gas-phase DEA channel TiF4(thf) + e⁻ → TiF4⁻ + THF, thf: tetrahydrofuran
functional: PBE0-D3(BJ)//ωB97X-D3(BJ)
remark: not checked against measurements
thermochemical threshold energy at 0 K: -0.90 eV

the gas-phase ion-pair formation e⁻ + Ru(CO)3(py) → Ru(CO)2(py)⁻ + CO⁺ + e⁻, py: pyridine
functional: PBE0-D3(BJ)//ωB97X-D3(BJ)
remark: not checked against measurements
thermochemical threshold energy at 0 K: 14.61 eV

the gas-phase dissociative ionization e⁻ + Si(iPr)F3 → Si(iPr)F2 + F⁺ + 2 e⁻
functional: PBE0-D3(BJ)//ωB97X-D3(BJ)
remark: not checked against measurements
thermochemical threshold energy at 0 K: 24.17 eV

gas-phase dissociative electron attachment e⁻ + Hacnac → CH3NHC(CH2)CHC(O)CH3 + H⁻, parent molecule: 4-methylamino-3-penten-2-one
functional: r2SCAN-D4//ωB97X-D3(BJ)
remark: not checked against measurements
thermochemical threshold energy at 0 K: 2.99 eV

gas-phase DEA reaction ZrCl3I + e⁻ → ZrCl2I + Cl⁻
functional: ωB97M-V//ωB97X-D3(BJ)
remark: not checked against measurements
thermochemical threshold energy at 0 K: 1.25 eV

the gas-phase dissociative electron attachment e⁻ + SbH2Ph → SbH2⁻ + Ph
functional: r2SCAN-D4//ωB97X-D3(BJ)
remark: not checked against measurements
thermochemical threshold energy at 0 K: 1.28 eV

SiH⁻ + SiH2 fragmentation channel in DEA to gaseous Si2H3, parent molecule: disilenyl radical
functional: PBE0-D3(BJ)//ωB97X-D3(BJ)
remark: not checked against measurements
thermochemical threshold energy at 0 K: 1.33 eV

gas-phase dissociative ionization e⁻ + SiMe2(NH2)2 → SiMe(NH2)2⁺ + CH3 + 2 e⁻
functional: r2SCAN-D4//ωB97X-D3(BJ)
remark: not checked against measurements
thermochemical threshold energy at 0 K: 9.14 eV

gas-phase dissociative ionization e⁻ + IrCp(CO)(py) → IrCp(py)⁺ (rearranged) + CO + 2 e⁻, py: pyridine
functional: B2GP-PLYP-D3(BJ)//ωB97X-D3(BJ)
remark: not checked against measurements
thermochemical threshold energy at 0 K: 8.07 eV

electron-induced dipolar dissociation (DD) of an isolated Ag(N2) molecule into [N2]⁺ and Ag⁻
functional: r2SCAN-D4//ωB97X-D3(BJ)
remark: not checked against measurements
thermochemical threshold energy at 0 K: 14.36 eV

gas-phase DEA channel SnH3(SH) + e⁻ → SnH3⁻ + SH
functional: CCSD(T)//ωB97X-D3(BJ)
remark: not checked against measurements
thermochemical threshold energy at 0 K: 1.20 eV

gas-phase dissociative ionization e⁻ + HfF4(NCMe) → HfF3(NCMe)⁺ + F + 2 e⁻, NCMe: acetonitrile
functional: PBE0-D3(BJ)//ωB97X-D3(BJ)
remark: not checked against measurements
thermochemical threshold energy at 0 K: 12.19 eV

gas-phase ion-pair formation e⁻ + CH2(SiMe3)2 → CH2SiMe3⁻ + SiMe3⁺ + e⁻, parent molecule: bis(trimethylsilyl)methane
functional: B2GP-PLYP-D3(BJ)//ωB97X-D3(BJ)
remark: not checked against measurements
thermochemical threshold energy at 0 K: 9.27 eV

the gas-phase dissociative electron attachment e⁻ + Sn(OMe)3 → Sn(OMe)2 + OCH3⁻
functional: B2GP-PLYP-D3(BJ)//ωB97X-D3(BJ)
remark: not checked against measurements
thermochemical threshold energy at 0 K: -0.35 eV

the gas-phase dissociative ionization e⁻ + HfMeCl3 → HfMeCl2 + Cl⁺ + 2 e⁻
functional: CCSD(T)//ωB97X-D3(BJ)
remark: not checked against measurements
thermochemical threshold energy at 0 K: 18.30 eV

NH2⁻ + WO fragmentation channel in DEA to gaseous WO(NH2)
functional: r2SCAN-D4//ωB97X-D3(BJ)
remark: not checked against measurements; a ground state's spin is unsure
thermochemical threshold energy at 0 K: 3.72 eV

the gas-phase dissociative electron attachment e⁻ + GeMeCl3 → GeCl3⁻ + CH3
functional: r2SCAN-D4//ωB97X-D3(BJ)
remark: not checked against measurements
thermochemical threshold energy at 0 K: -0.66 eV

electron-impact cracking of As(NH2)3 gas to As(NH2)2⁺ + NH2 + 2e⁻
functional: PBE0-D3(BJ)//ωB97X-D3(BJ)
remark: not checked against measurements
thermochemical threshold energy at 0 K: 9.29 eV

gas-phase ion-pair formation e⁻ + ZnMe(OCH2CF3) → ZnMe⁺ + OCH2CF3⁻ + e⁻
functional: ωB97M-V//ωB97X-D3(BJ)
remark: not checked against measurements
thermochemical threshold energy at 0 K: 8.78 eV

gas-phase dissociative ionization e⁻ + LaCp3 → LaCp2 + Cp⁺ + 2 e⁻
functional: PBE0-D3(BJ)//ωB97X-D3(BJ)
remark: not checked against measurements
thermochemical threshold energy at 0 K: 12.33 eV

gas-phase ion-pair production with cation rearrangement (e⁻ + CH2FCHF2 → CHF2CH2⁺ + F⁻ + e⁻), parent molecule: 1,1,2-trifluoroethane
functional: ωB97M-V//ωB97X-D3(BJ)
remark: not checked against measurements
thermochemical threshold energy at 0 K: 8.88 eV

dissociative ionization of gas-phase RuHCl3 by electron impact to give RuHCl2⁺ + Cl + 2e⁻
functional: B2GP-PLYP-D3(BJ)//ωB97X-D3(BJ)
remark: not checked against measurements; a ground state's spin is unsure
thermochemical threshold energy at 0 K: 12.16 eV

the gas-phase dissociative ionization e⁻ + NiCl2(NHMe2) → NiCl(NHMe2)⁺ + Cl + 2 e⁻
functional: ωB97M-V//ωB97X-D3(BJ)
remark: not checked against measurements
thermochemical threshold energy at 0 K: 10.97 eV

polar dissociation of an isolated Ni(C2H4)(CO)2 molecule to Ni(C2H4)(CO)⁻ and CO⁺ by electron impact
functional: B2GP-PLYP-D3(BJ)//ωB97X-D3(BJ)
remark: not checked against measurements; the double hybrid and the other functionals disagree; spin-contaminated
thermochemical threshold energy at 0 K: 17.09 eV